First-principles data

DFT (PBEsol) run on Li2CaPH (space group Cmcm) finished: E_f = -0.76 eV per atom
PET-MAD-S 1.6 (machine-learned potential) run on monoclinic ordered TaTeSe1.5S1.5 (space group C2), 2 + 2 superlattice finished: E_f = -0.55 eV per atom
DFT (r2SCAN) run on NiAs-type aluminum phosphide finished: E_f = -0.44 eV per atom; vs experimental value: AlP (sphalerite, F-43m): formation enthalpy -166.6 kJ/mol
PET-OMat-S (machine-learned potential) run on hexagonal VPt2Ga (space group P63/mmc) finished: E_f = -0.41 eV per atom
DFT (r2SCAN) run on tetragonal NbMnNi2 (space group I4/mmm) finished: E_f = -0.17 eV per atom
DFT-LDA run on SrO2 (space group C2/c) (remark: doubtful: it includes the strain energy of another functional's geometry) finished: E_f = -2.25 eV per atom; vs experimental value: SrO2 (I4/mmm): formation enthalpy -633.4 kJ/mol (298 K)
TPSS run on Ti3Zn (space group Pm-3m) (remark: doubtful: it includes the strain energy of another functional's geometry) finished: E_f = -0.12 eV per atom
PET-OMat-S (machine-learned potential) run on orthorhombic ordered TiFe2Al0.5Ga0.5 (space group Pmma), 2 + 2 superlattice finished: E_f = -0.35 eV per atom
DFT (PBEsol) run on monoclinic ordered NbAl0.5Ga0.5 (space group P2/c), 2 + 2 superlattice finished: E_f = -0.28 eV per atom
r²SCAN+rVV10 run on tetragonal PdPtAuZn (space group P4/mmm), 1 + 1 superlattice (remark: doubtful: it includes the strain energy of another functional's geometry) finished: E_f = -0.31 eV per atom
r²SCAN+SOC run on HfZrAl (space group Amm2), 1 + 1 superlattice (remark: doubtful: it includes the strain energy of another functional's geometry) finished: E_f = -0.29 eV per atom
DFT (PBEsol) run on Na2RhSbSe4 (space group P2/m), 1 + 1 superlattice finished: E_f = -0.59 eV per atom
DFT (PBEsol) run on tetragonal FeNi4 (space group I4/m) finished: E_f = -0.04 eV per atom
DFT (PBEsol) run on monoclinic WV2Re2Al (space group Pm), 2 + 2 superlattice finished: E_f = -0.03 eV per atom
PET-OMat-S (machine-learned potential) run on Ti6TlInN2 (space group P4/mmm), 1 + 1 superlattice finished: E_f = -0.84 eV per atom
hybrid DFT (HSE06) run on rhombohedral Y2CS (space group R3m) finished: E_f = -1.41 eV per atom
DFT (PBEsol) run on monoclinic Sc2MnFeCoAl (space group P2/m), 2 + 2 superlattice finished: E_f = -0.33 eV per atom
DFT-LDA run on trigonal Ni2TeS6 (space group P-31m) (remark: doubtful: it includes the strain energy of another functional's geometry) finished: E_f = -0.27 eV per atom
SCAN+rVV10 run on 1T-chromium ditelluride (space group P-3m1) finished: E_f = -0.31 eV per atom
DFT (r2SCAN) run on tetragonal Fe2PtNi3 (space group P4/mmm) (remark: doubtful: it includes the strain energy of another functional's geometry) finished: E_f = -0.07 eV per atom
DFT (PBEsol) run on Hf2WAl2Ga (space group C2/m) finished: E_f = -0.36 eV per atom
DFT (PBEsol) run on trigonal AgCu3Au3In (space group P3m1), 2 + 2 superlattice finished: E_f = -0.02 eV per atom
hybrid DFT (HSE06) run on hexagonal BaCuAs (space group P63/mmc) (remark: doubtful: it includes the strain energy of another functional's geometry) finished: E_f = -0.93 eV per atom
DFT (r2SCAN) run on BaAg2Pd (space group Cmcm) finished: E_f = -0.32 eV per atom